TiTeSe₄O₁₂ (P-1) by DFT-r2SCAN -> ΔEf -1.24 eV/atom